Computed values

| formula | space group | theory | theoretical density [g/cc] | atomisation energy per atom [eV/atom] |
|---|---|---|---|---|
| Co2H9Li3 | P-3m1 | DFT-r2SCAN | 2.54 | 2.77 |